Calculated properties

formula; symmetry; system; functional; remark; result
beta-Ga2O3; C2/m; Mg on Ga's site next to S on O's site, charge 0, spin 1/2, on the O site with 3 Ga at a mean 1.91 Å and the Ga site with 6 O at a mean 2.00 Å, about C1 symmetry, nucleus: Ga with 4 O at 1.82 to 1.88 Å, 2.89 Å from the atom with the most spin; PBEsol on HSE06 geometries; this charge is never the stable one; "⁶⁹Ga nuclear quadrupole coupling eQV_zz/h 17.2 MHz; spin-up minus spin-down electron count in the atom's Voronoi cell -0.002 electrons"
Pca2₁ Hf₀.₅Zr₀.₅O₂ with 12.5% Ce on the cation sites; -; clamped to the polar phase's (001) plane at 0% biaxial strain, in its own lowest orientation, one quasi-random Hf14Zr14Ce4O64 cell; r²SCAN+rVV10; not checked against measurements; "smallest of the three pseudocubic lattice parameters 5.093 Å; intermediate edge length of the pseudocubic cell 5.123 Å; largest pseudocubic lattice parameter 5.289 Å"
non-crystalline HfO₂ on top of a single MoS₂ monolayer; -; "O atom (bonded to 3 Hf at 1.97 to 2.07 Å; 2.5 Å from the defect's centre; 6.5 Å into the amorphous HfO2 from the other interface) at an O vacancy (charge 0; 5.1 Å into the amorphous HfO2 from the interface) in a stack"; r²SCAN ΔSCF on HSE06+D3(BJ) geometries; "atoms' shifts narrowly missed their lab check; one small model of the interface"; O 1s core-level shift with respect to the mean binding energy in the interior of a-HfO₂ without the defect 0.17 eV
H2 adsorbed on Mo(321) precovered with 10.8 O per nm²; -; 1.11 nm² cell; rev-vdW-DF2; this method missed its lab check on clean surfaces; surface binding energy of the adsorbate, E_b (negative if bound) -0.53 eV
the reaction H2* → 2 H* on Ru(0001) precovered with 1.9 Me-amd per nm²; -; 1.59 nm² cell, Me-amd: N,N'-dimethylacetamidinate; RPBE//rev-vdW-DF2; the top lies below the separated reactants or products; "forward barrier E_a,fwd, referenced to the adsorbed reactant -0.15 eV; E_a,rev (from separately adsorbed products) 0.93 eV; apparent activation energy relative to the gas-phase reactant -0.28 eV"
Hf-doped GaN (P63mc, 6.25% of Ga sites substituted, 2.7×10²¹ cm⁻³); -; periodic array of neutral dopants, at the undoped r2SCAN lattice, no spin-orbit coupling; LAK on r²SCAN geometries; "the same calculation in HSE06 missed its lab check; the mass is rough, as the band is strongly mixed"; "electron optical effective mass 0.747 m_0; Drude plasma frequency 2.25 eV"
a-InGaZnO (In:Ga:Zn = 2:3:1); -; "O atom (bonded to 2 In, 1 Ga and 1 Zn; 3.82 Å from the defect) at interstitial H (charge +1; as a hydroxyl; nearest metals Ga at 2.4 Å, Ga at 2.6 Å, In at 2.7 Å, Ga at 2.8 Å and Ga at 3.0 Å)"; DFT (r2SCAN); "such values missed their lab check; a learned potential made the glass; the sign means little, as η is near 1"; "¹⁷O quadrupole coupling constant (C_Q) -2.48 MHz; quadrupole asymmetry parameter η 0.90"
In adatom on freestanding h-BN monolayer with a B vacancy, biaxially stretched by 2%; -; -; RPBE on r²SCAN+rVV10 geometries; the same calculation in r2SCAN+rVV10 missed its lab check; "ΔE at the most stable site, relative to an adatom on the defect-free sheet -5.05 eV; transition-state energy for passing through the sheet, relative to an adatom on the pristine sheet -4.12 eV"
As vacancy near the interface of Al₂O₃ on an As-terminated In₀.₅Ga₀.₅As(001) surface; -; 6.8 Å into the In0.5Ga0.5As from interface 1, the upper As-terminated (001) face of In0.5Ga0.5As against Al2O3, at a site bonded to 2 Ga + 2 In; hybrid DFT (HSE06); one site in one model; "net magnetic moment (spin only) in charge state 0 1 μB; R_min(In-In) across the vacancy (charge 0) 3.01 Å; Hirshfeld spin population of the most spin-polarized atom, Ga, charge state 0 0.35 μB"
cleavage of the Si–Si bond in the Si cluster model SiH₂(SiH₃)-SiH₃ by HF in water; -; 1 further explicit water, etchant at 1 mol/L, associative path; ωB97M-V/SMD//B3LYP-D4; "this method missed its lab check; a structure keeps a stray imaginary mode"; E_el(adduct intermediate) − E_el(separated reactants) 93.4 kJ mol⁻¹
H loss from adsorbed SiH₃Cl to give SiH₂Cl* and H* on the Ni/Si termination of NiSi(111) after preadsorption of 8.6 CO/nm²; -; 1.16 nm² cell; harmonic transition-state theory on r²SCAN+rVV10//rev-vdW-DF2; "the same calculation in rev-vdW-DF2 missed its lab check on clean surfaces' barriers; the surface itself rearranges; the layer rearranges into a higher form than its reference, and a lower one may exist"; log10 of the reverse rate constant in s⁻¹ at 300 °C, per site at unit coverages 2.7
alpha-quartz GeO2; P3121; Y on Ge's site, charge +1, spin 1, about C1 symmetry, nucleus: Y with 7 O at 2.01 to 2.87 Å, part of the defect, 3.27 Å from the atom with the most spin; DD-PBE0 on HSE06 geometries; "a lower, rearranged state exists; the ground state is unsure"; spin-up minus spin-down electron count in the atom's Voronoi cell -0.006 electrons
Ta4N5; I4/m; interstitial In; RPBE on r²SCAN geometries; "not checked against measurements; it pushes an atom of Ta off its site"; heat of solution of In from bulk indium 5.10 eV
α-cristobalite SiO₂(101) with 2.4 OSiMe3 and 2.4 OH per nm²; -; one impact of a neutral 25 eV Ar atom, incident along the normal, aimed at a point 0.1 Å from the highest Si atom, on a line that passes 0.87 Å from H 2.2 Å above the top and 1.28 Å from C 1.2 Å above the top, slab at 0 K; r²SCAN+rVV10 on r²SCAN geometries; "not checked against measurements; a longer run might end differently; one trajectory, not a mean"; permanent energy change of the relaxed substrate and any sputtered or scattered species at rest, referenced to the unbombarded substrate and free projectile 4.31 eV
bare Cu(111); -; "Co atom (bonded to 5 C, and to Cu of the surface; one of 2 alike) of intact adsorbed Co2(CO)8, coverage 1.14 per nm²"; RPBE ΔSCF on r²SCAN+rVV10 geometries; "not checked against measurements; at best metastable, as a reacted form is lower; less sure for a transition metal in a compound"; Co 2p3/2 binding energy shift with respect to Co bound to 5 C and another Co in gaseous Co₂(CO)₈ (adsorbate-free surface's work function added) -2.91 eV
one Y atom on free-standing monolayer 1H-MoS2 with O in place of both S atoms of one column; -; at its deepest site; r²SCAN+rVV10; -; closest Y–Mo distance 3.03 Å
AlN; -; Li on the Al site (Li_Al), charge +1, spin 3/2, about C3v symmetry, nucleus: Li with 4 N at 2.01 to 2.10 Å, part of the defect, 2.09 Å from the atom with the most spin; hybrid DFT (HSE06); -; d-orbital spin population in the atom's PAW sphere 0.001 electrons
fluorine-on-oxygen substitutional defect in InGaZnO₄ (amorphous, low density, 5.24 g/cm³); -; at an O site originally bonded to Zn at 1.99 Å, Zn at 2.00 Å, In at 2.05 Å, In at 2.16 Å, Fermi level at the conduction band minimum, against ½F2 and ½O2; DD-PBE0; "a learned potential made the glass; not checked against measurements; one site in one model; includes a lasting rearrangement of the glass"; defect formation energy, q = +1 -0.46 eV
Ir(cyclo[C(CH2)CHCHCHCH])(cod) adsorbed on Ir(100); -; cod: 1,5-cyclooctadiene; r²SCAN+rVV10//rev-vdW-DF2; "the same calculation in rev-vdW-DF2 missed its lab check; an adsorbate's ring lies on the surface, and has nearly left its metal"; formation energy relative to Ir(s), CH₄(g) and H₂(g) 11.25 eV
gas-phase protolysis NbH3Cp2 + HCOOH → NbH3(HCOO)Cp + CpH; -; -; ωB97X-D3(BJ); -; "activation entropy at 298 K and 1 bar relative to the separated reactants on the singlet surface -149.1 J/(mol K); ZPVE term in the enthalpy barrier for the singlet channel with respect to infinitely separated reactants -12.6 kJ mol⁻¹"
reaction Co(iPr-amd)2* → Co(CH3CH(CH2)NC(CH3)NCH(CH3)CH3)(iPr-amd)* + H* on Co/Si-terminated CoSi(100) precovered with 3.8 I per nm²; -; 1.56 nm² cell, iPr-amd: N,N'-diisopropylacetamidinate; harmonic transition-state theory on RPBE//rev-vdW-DF2; "the barrier may be too high, as the path starts above the reactants' lowest state; the search may have missed a lower arrangement of the layer; may be too fast, as any rise to the separated fragments isn't counted; may be bound too weakly, as this method favours another spin; the reactant is unbound in this method, so this means little"; "log10 of the forward rate coefficient in s⁻¹ at 200 °C -2.8; log10 of the forward rate coefficient in s⁻¹ at 300 °C -0.2; log10 of the forward rate coefficient in s⁻¹ at 400 °C 1.6"
amorphous indium zinc oxide with an atomic In:Zn ratio of 2:1; -; "O atom (bonded to 3 In and 1 Zn; 2.47 Å from the defect) at an O vacancy with one H 3.3 Å away (charge -1; as H on metal; the missing O was bonded to 3 In and 1 Zn; the metals nearest to the vacant site are In at 1.8 Å, In at 1.9 Å, In at 2.0 Å, In at 3.4 Å and In at 3.5 Å)"; HSE06 on r²SCAN geometries; "such values missed their lab check; a learned potential made the glass; metals trap two of the electrons, and in HSE06 such forms are almost never as stable as charge +1"; ¹⁷O quadrupole coupling constant (C_Q) 3.69 MHz
tetragonal rutile SnO₂; -; Os on the Sn site (Os_Sn), net spin 2 μB at charge +2 and 3 μB at charge +1, in a metastable form at charge +2; HISS; this method missed its lab check; "(+2/+1) double donor level above the valence band 0.99 eV; (+2/+1) double donor level below the conduction band 3.06 eV"
interstitial H in a non-crystalline In-W-Zn mixed oxide (In:W:Zn = 3:1:2 by moles of metal); -; charge +1, as a hydroxyl whose O is bonded to In at 2.19 Å, In at 2.22 Å, In at 2.44 Å, with the next O 1.76 Å from H; DFT (r2SCAN); "a learned potential made the glass; this method's wavenumbers just missed their lab check"; "harmonic O–H bond-stretching wavenumber 3354 cm^-1; d_O-H 0.984 Å; Bader charge of the hydrogen atom 0.61 e"
atomic N adsorbed on GaAs(100)-(2×2), ending in As dimers with one H each; -; coverage 0.78 per nm²; r²SCAN+rVV10; "at best metastable, as a reacted form is lower in r2SCAN+rVV10; a bond of the surface opens"; "net charge of the adsorbed species by Bader partitioning -1.51 e; adsorption-induced vacuum level shift -0.05 eV; absolute net spin population of the adsorbate from Hirshfeld analysis 0.06 μB"
adjacent Nb_W–C_S complex in free-standing monolayer 2H-WS₂; -; -; hybrid DFT (HSE06); such sites, shapes and spins missed their lab check; "minimum C–W distance for defect charge -2 2.03 Å; Bader (QTAIM) charge of the C atom, q = -2 -1.11 e"
complex formed by Ta(CH₃)₃Cl₂ and SiH₃N(CH₃)₂ in the gas phase before they exchange ligands to produce Ta(N(CH₃)₂)(CH₃)₂Cl₂ and SiH₃CH₃; -; singlet; ωB97M-V//ωB97X-D3(BJ); not checked against measurements; ΔH_298 with respect to the isolated reactants -24.1 kJ mol⁻¹
perovskite BaTiO3 with 1 La for Ba and 1 Ga for Ti in 8 formula units; -; one quasi-random cell, stress-free, space group R3m, pseudocubic axes a ≤ b ≤ c; DFT (LDA); the same calculation in PBEsol on the r2SCAN+rVV10 structure missed its lab check; "clamped-ion permittivity ε_∞,a 6.19; ε^∞_bb 6.19; ε^∞_cc 6.19"
BN; F-43m; Mg on B's site, charge +1, spin 1, about C3v symmetry, nucleus: B with 4 N at 1.51 to 1.58 Å, 1.51 Å from the atom with the most spin, mean of 3 alike; hybrid DFT (HSE06); "probably depends on the cell's size; in a test radical the isotropic part was over 25% off the all-electron value"; "¹¹B isotropic HFCC -6.93 MHz; axial part b of the boron-11 hyperfine tensor (where A∥ = a + 2b) 0.52 MHz"
the gas-phase silylation MoBr4 + SiHCl3 → Mo(SiCl3)Br3 + HBr; -; -; r²SCAN-D4//ωB97X-D3(BJ); not checked against measurements; heat of reaction ΔH at 298 K 88.3 kJ mol⁻¹
pristine InP(110); -; O atom (bonded to P and In of the surface) of reacted RuO4 (split into O3Ru (on In and P) and O (on In and P)), coverage 0.68 per nm²; r²SCAN on r²SCAN+rVV10 geometries; other products may be lower; "initial-state Bader charge of O (no core hole) -1.45 e; Q_Bader of O (final state, incl. core-hole charge) -0.86 e; gain in QTAIM electron population of the adsorbate due to the core hole (exaggerates the charge transfer) 0.37"
amorphous gallium zinc oxide with an atomic Ga:Zn ratio of 2:1; -; "Zn atom (neighbours O at 1.92, 2.07, 2.08 and 2.11 Å; nearest metal Zn at 2.86 Å; 4.23 Å from the defect) at an O vacancy holding one H (charge 0; as H on metal; the missing O was bonded to 2 Ga and 1 Zn; nearest metals Zn at 1.7 Å, Ga at 2.1 Å, Ga at 2.5 Å, Ga at 3.0 Å and Ga at 3.2 Å)"; LAK on r²SCAN geometries; "a learned potential made the glass; it may ionize in a larger cell; this form is never the stable one in HSE06"; "s-orbital spin population in the atom's PAW sphere 0.001 electrons; spin-up minus spin-down p occupancy of the atom's PAW sphere 0.000 electrons; d-projected spin population within the atomic PAW sphere 0.000 electrons"